Pd4 Pr1 Te2 in P4₂/mnm was studied in linear response in r2SCAN, where its electron-phonon coupling constant λ equals 0.59.
F2 In1 O2 Y1 in P2₁ was studied in r2SCAN, where its crystal density equals 5.41 g/cm3, its formation energy with respect to competing phases equals 107 meV atom⁻¹ and its atomization energy per atom equals 5.54 eV atom⁻¹.